Crystal & Case & Method & Remark & Result \\
\hline
isolated system of one neutral chromium atom and one neutral cobalt atom & lowest state found, φ defined by V(r) = (Z_1Z_2e²/4πε_0r)φ(r) & scalar-relativistic r2SCAN & not checked against measurements; r2SCAN's free Co atom has a configuration that isn't the lowest in CCSD(T) & screening function (0.8 Å apart) 0.0145; screening function (0.9 Å apart) 0.00948; screening function (1 Å apart) 0.00605; screening function (1.1 Å apart) 0.00374; screening function (1.2 Å apart) 0.00223; screening function (1.3 Å apart) 0.00131 \\
isolated system of one neutral krypton atom and one neutral silver atom & lowest state found, φ defined by V(r) = (Z_1Z_2e²/4πε_0r)φ(r) & scalar-relativistic r2SCAN & not checked against measurements & screening function (0.7 Å apart) 0.0241; screening function (0.8 Å apart) 0.0169; screening function (0.9 Å apart) 0.0117; screening function (1 Å apart) 0.00801; screening function (1.1 Å apart) 0.00557; screening function (1.2 Å apart) 0.00393 \\
isolated system of one neutral antimony atom and one neutral rhenium atom & lowest state found, φ defined by V(r) = (Z_1Z_2e²/4πε_0r)φ(r) & scalar-relativistic r2SCAN & not checked against measurements & screening function (0.9 Å apart) 0.00764; screening function (1 Å apart) 0.00540 \\
an isolated pair of neutral Ar and Re atoms & lowest electronic state found, the interaction energy over the bare nuclei's repulsion & scalar-relativistic r2SCAN & not checked against measurements & screening function (0.3 Å apart) 0.121; screening function (0.35 Å apart) 0.0941; screening function (0.4 Å apart) 0.0742; screening function (0.45 Å apart) 0.0587; screening function (0.5 Å apart) 0.0469; screening function (0.6 Å apart) 0.0311 \\
isolated system of one neutral nickel atom and one neutral platinum atom & lowest state found, φ defined by V(r) = (Z_1Z_2e²/4πε_0r)φ(r) & scalar-relativistic r2SCAN & not checked against measurements & screening function (0.35 Å apart) 0.0858; screening function (0.4 Å apart) 0.0664; screening function (0.45 Å apart) 0.0524; screening function (0.5 Å apart) 0.0419; screening function (0.6 Å apart) 0.0267; screening function (0.7 Å apart) 0.0169 \\
an isolated pair of neutral Bi atoms & lowest electronic state found, the interaction energy over the bare nuclei's repulsion & scalar-relativistic r2SCAN & not checked against measurements & screening function (1 Å apart) 0.00472; screening function (1.1 Å apart) 0.00333 \\
isolated system of one neutral zinc atom and one neutral lanthanum atom & lowest state found, φ defined by V(r) = (Z_1Z_2e²/4πε_0r)φ(r) & scalar-relativistic r2SCAN & not checked against measurements & screening function (0.3 Å apart) 0.122; screening function (0.35 Å apart) 0.0957; screening function (0.4 Å apart) 0.0761; screening function (0.45 Å apart) 0.0599; screening function (0.5 Å apart) 0.0478; screening function (0.6 Å apart) 0.0319 \\
an isolated pair of neutral Cr and Nb atoms & lowest electronic state found, the interaction energy over the bare nuclei's repulsion & scalar-relativistic r2SCAN & not checked against measurements & screening function (0.25 Å apart) 0.178; screening function (0.3 Å apart) 0.142; screening function (0.35 Å apart) 0.110; screening function (0.4 Å apart) 0.0875; screening function (0.45 Å apart) 0.0707; screening function (0.5 Å apart) 0.0576 \\
isolated system of one neutral helium atom and one neutral manganese atom & lowest state found, φ defined by V(r) = (Z_1Z_2e²/4πε_0r)φ(r) & scalar-relativistic r2SCAN & not checked against measurements & screening function (3.25 Å apart) 0.000250 \\
isolated system of one neutral sodium atom and one neutral lead atom & lowest state found, φ defined by V(r) = (Z_1Z_2e²/4πε_0r)φ(r) & scalar-relativistic r2SCAN & not checked against measurements; lacks spin-orbit coupling, which matters here & screening function (1.5 Å apart) 0.00177; screening function (1.6 Å apart) 0.00129; screening function (1.8 Å apart) 0.000655; screening function (2 Å apart) 0.000272; screening function (2.2 Å apart) 3.1e-05; screening function (2.4 Å apart) -0.000120 \\
isolated system of one neutral potassium atom and one neutral barium atom & lowest state found, φ defined by V(r) = (Z_1Z_2e²/4πε_0r)φ(r) & scalar-relativistic r2SCAN & not checked against measurements & screening function (0.6 Å apart) 0.0403; screening function (0.7 Å apart) 0.0285; screening function (0.8 Å apart) 0.0211; screening function (0.9 Å apart) 0.0161; screening function (1 Å apart) 0.0124; screening function (1.1 Å apart) 0.00948 \\
isolated system of one neutral strontium atom and one neutral barium atom & lowest state found, φ defined by V(r) = (Z_1Z_2e²/4πε_0r)φ(r) & scalar-relativistic r2SCAN & not checked against measurements & screening function (0.35 Å apart) 0.0938; screening function (0.4 Å apart) 0.0734; screening function (0.45 Å apart) 0.0590; screening function (0.5 Å apart) 0.0487; screening function (0.6 Å apart) 0.0339; screening function (0.7 Å apart) 0.0233 \\
isolated system of one neutral zinc atom and one neutral germanium atom & lowest state found, φ defined by V(r) = (Z_1Z_2e²/4πε_0r)φ(r) & scalar-relativistic r2SCAN & not checked against measurements & screening function (0.25 Å apart) 0.178; screening function (0.3 Å apart) 0.140; screening function (0.35 Å apart) 0.109; screening function (0.4 Å apart) 0.0845; screening function (0.45 Å apart) 0.0671; screening function (0.5 Å apart) 0.0544 \\
isolated system of one neutral tin atom and one neutral xenon atom & lowest state found, φ defined by V(r) = (Z_1Z_2e²/4πε_0r)φ(r) & scalar-relativistic r2SCAN & not checked against measurements & screening function (1.4 Å apart) 0.00241; screening function (1.5 Å apart) 0.00183; screening function (1.6 Å apart) 0.00138; screening function (1.8 Å apart) 0.000781; screening function (2 Å apart) 0.000427; screening function (2.2 Å apart) 0.000224 \\
isolated system of one neutral vanadium atom and one neutral cobalt atom & lowest state found, φ defined by V(r) = (Z_1Z_2e²/4πε_0r)φ(r) & scalar-relativistic r2SCAN & not checked against measurements & screening function (0.5 Å apart) 0.0602; screening function (0.6 Å apart) 0.0363; screening function (0.7 Å apart) 0.0226 \\
an isolated pair of neutral Lu and Ir atoms & lowest electronic state found, the interaction energy over the bare nuclei's repulsion & scalar-relativistic r2SCAN & not checked against measurements & screening function (1 Å apart) 0.00337 \\
isolated system of one neutral tellurium atom and one neutral rhenium atom & lowest state found, φ defined by V(r) = (Z_1Z_2e²/4πε_0r)φ(r) & scalar-relativistic r2SCAN & not checked against measurements & screening function (0.4 Å apart) 0.0601; screening function (0.45 Å apart) 0.0468; screening function (0.5 Å apart) 0.0372; screening function (0.6 Å apart) 0.0246; screening function (0.7 Å apart) 0.0164; screening function (0.8 Å apart) 0.0111 \\
isolated system of one neutral zinc atom and one neutral cesium atom & lowest state found, φ defined by V(r) = (Z_1Z_2e²/4πε_0r)φ(r) & scalar-relativistic r2SCAN & not checked against measurements & screening function (2.2 Å apart) 0.000279; screening function (2.4 Å apart) 0.000180; screening function (2.6 Å apart) 0.000117; screening function (2.8 Å apart) 7.96e-05; screening function (3 Å apart) 5.12e-05; screening function (3.25 Å apart) 1.74e-05 \\
isolated system of one neutral chlorine atom and one neutral tantalum atom & lowest state found, φ defined by V(r) = (Z_1Z_2e²/4πε_0r)φ(r) & scalar-relativistic r2SCAN & not checked against measurements & screening function (0.3 Å apart) 0.122; screening function (0.35 Å apart) 0.0948; screening function (0.4 Å apart) 0.0750; screening function (0.45 Å apart) 0.0594; screening function (0.5 Å apart) 0.0472; screening function (0.6 Å apart) 0.0309 \\
isolated system of one neutral sulfur atom and one neutral iron atom & lowest state found, φ defined by V(r) = (Z_1Z_2e²/4πε_0r)φ(r) & scalar-relativistic r2SCAN & not checked against measurements & screening function (0.2 Å apart) 0.266; screening function (0.25 Å apart) 0.210; screening function (0.3 Å apart) 0.165; screening function (0.35 Å apart) 0.131; screening function (0.4 Å apart) 0.104; screening function (0.45 Å apart) 0.0840 \\
isolated system of one neutral helium atom and one neutral nickel atom & lowest state found, φ defined by V(r) = (Z_1Z_2e²/4πε_0r)φ(r) & scalar-relativistic r2SCAN & not checked against measurements & screening function (0.25 Å apart) 0.237; screening function (0.3 Å apart) 0.183; screening function (0.35 Å apart) 0.142; screening function (0.4 Å apart) 0.112; screening function (0.45 Å apart) 0.0898; screening function (0.5 Å apart) 0.0729 \\
isolated system of one neutral helium atom and one neutral neon atom & lowest state found, φ defined by V(r) = (Z_1Z_2e²/4πε_0r)φ(r) & scalar-relativistic r2SCAN & this method missed its lab check on noble gases' repulsion below 80 eV & screening function (0.25 Å apart) 0.286; screening function (0.3 Å apart) 0.227; screening function (0.35 Å apart) 0.183; screening function (0.4 Å apart) 0.151; screening function (0.45 Å apart) 0.128; screening function (0.5 Å apart) 0.112 \\
isolated system of one neutral helium atom and one neutral titanium atom & lowest state found, φ defined by V(r) = (Z_1Z_2e²/4πε_0r)φ(r) & scalar-relativistic r2SCAN & not checked against measurements; r2SCAN's free Ti atom has a configuration that isn't the lowest in CCSD(T) & screening function (0.45 Å apart) 0.124; screening function (0.5 Å apart) 0.103; screening function (0.6 Å apart) 0.0729; screening function (0.7 Å apart) 0.0540; screening function (0.8 Å apart) 0.0405; screening function (0.9 Å apart) 0.0302 \\
isolated system of one neutral argon atom and one neutral bromine atom & lowest state found, φ defined by V(r) = (Z_1Z_2e²/4πε_0r)φ(r) & scalar-relativistic r2SCAN & not checked against measurements & screening function (1.1 Å apart) 0.0101; screening function (1.2 Å apart) 0.00732; screening function (1.3 Å apart) 0.00538; screening function (1.4 Å apart) 0.00403; screening function (1.5 Å apart) 0.00309; screening function (1.6 Å apart) 0.00235 \\